DFT results

Task: estimate the PBE result for ordered Al0.75Ga0.25P (P-43m, #215).
Answer: enthalpy of formation -0.58 eV/atom

Q: What does PET-OMAD-S (machine-learned potential) give for antifluorite Rh2P?
A: The enthalpy of formation is -0.82 eV/atom.

Q: What does PBE give for AlGa2NAs2 (Imm2, #44) (remark: doubtful: it includes the strain energy of another functional's geometry)?
A: The enthalpy of formation is -0.31 eV/atom.

Q: What does PET-OMat-S (machine-learned potential) give for Ni7Pt5Fe4 (Cmm2, #35)?
A: The enthalpy of formation is -0.17 eV/atom.

Task: estimate the r²SCAN result for ordered TiMo0.5W0.5Si4 (C222, #21) (remark: doubtful: it includes the strain energy of another functional's geometry).
Answer: enthalpy of formation -0.42 eV/atom

Q: What does r²SCAN give for rock-salt ZrN (Fm-3m) (remark: doubtful: it includes the strain energy of another functional's geometry)?
A: The enthalpy of formation is -1.98 eV/atom.
As measured, it has a formation enthalpy of -365.5 kJ/mol (298 K).

Task: estimate the PBE result for Zn3Au4Cu5 (P321, #150).
Answer: enthalpy of formation -0.06 eV/atom

Q: What does MACE-MPA-0 (machine-learned potential) give for SnGe4Si4C3 (Cm, #8) (remark: doubtful: it relaxed to a cell whose proportions differ from the given one's by over 8%)?
A: The enthalpy of formation is 0.34 eV/atom.

Task: estimate the r²SCAN result for In2GaPAs2 (P3m1) (remark: doubtful: it includes the strain energy of another functional's geometry).
Answer: enthalpy of formation -0.39 eV/atom

Q: What does PET-OMAD-S (machine-learned potential) give for GaBi3Br3 (Pm-3m, #221)?
A: The enthalpy of formation is -0.24 eV/atom.

Q: What does PBEsol give for Ti2NbN3 (I4/mmm)?
A: The enthalpy of formation is -1.71 eV/atom.

Task: estimate the LAK result for ordered BiSBr0.75Cl0.25 (Pm, #6) (remark: doubtful: it includes the strain energy of another functional's geometry).
Answer: enthalpy of formation -0.73 eV/atom